Calculated properties

We ran r2SCAN+rVV10 on EuCl3 (P21/m) and found that its nearest-neighbour Eu–Cl distance is 2.86 Å.

When MgHgTe2 (P3m1) is calculated with HSE06, the calculated direct band gap is 1.04 eV, the calculated band gap including spin-orbit coupling is 0.77 eV and the calculated direct gap Eg,dir with spin-orbit coupling included is 0.77 eV.

We ran r2SCAN on V2MoRh (P4/mmm) and found that its mean V Bader volume is 10.1 Å3, its mean Mo Bader volume is 17.0 Å3 and its mean Rh Bader volume is 18.5 Å3.

We ran r2SCAN on Ba4Mg3Au2 (C2/m) and found that its mean Ba Bader volume is 38.6 Å3, its mean Mg Bader volume is 25.8 Å3 and its mean Au Bader volume is 46.5 Å3.

We ran r2SCAN on Ti4ZnGa3 (Fmmm) and found that its ρλ along the worst axis is 15.9 ×10⁻¹⁶ Ω m².

When CaBi2O5 (Cmcm) is calculated with r2SCAN, the Ca 3d partial density of states at the Fermi level per eV per Ca atom is 0.037, the Bi 6s partial density of states at the Fermi level per eV per Bi atom is 0.26, the Bi 6p partial density of states at the Fermi level per eV per Bi atom is 0.042 and the O 2p partial density of states at the Fermi level per eV per O atom is 0.27.

When Sr2PdPt4As3 (P-4m2) is calculated with r2SCAN, the interband ε2 at 0.5 eV is 36, the interband ε2 at 0.75 eV is 27, the interband ε2 at 1 eV is 19, the interband ε2 at 1.25 eV is 15, the interband ε2 at 1.5 eV is 16 and the interband ε2 at 2 eV is 15.

When KMo2SbO8 (P-1) is calculated with r2SCAN, the B0 is 29 GPa.